DFT (r2SCAN) gives substitutional N at the O site in low-density amorphous InGaZnO4 (ρ = 5.53 g/cm³) (on a host O site, original nearest neighbours Ga (1.81 Å), Ga (1.90 Å) and In (2.14 Å)) (remark: a learned potential made the glass; not checked against measurements, and a related check on crystals missed; a single hole may be bound too weakly; one site in one model) a (+1/0) donor level below the conduction band of 1.35 eV, a (0/-1) acceptor level below the conduction band of 0.26 eV, a (+1/0) donor level above the valence band of 0.01 eV and a (0/-1) acceptor level above the valence band of 1.10 eV.